SevenNet-0 (machine-learned potential) predicts that hexagonal Sc$_{2}$InGaO$_{6}$ (No. 187) has an average volume per atom of 12 Å³ per atom.
DFT-PBEsol predicts that orthorhombic TaW (No. 65) (-3% uniaxial strain along [100]) has an average volume per atom of 16 Å³ per atom.
MACE-MPA-0 (machine-learned potential) predicts that orthorhombic Ag$_{2}$PbGeS$_{4}$ (No. 40) has an average volume per atom of 23 Å³ per atom.
DFT-PBEsol predicts that monoclinic TaTi$_{3}$Si$_{3}$Ge (No. 6) has an average volume per atom of 15 Å³ per atom.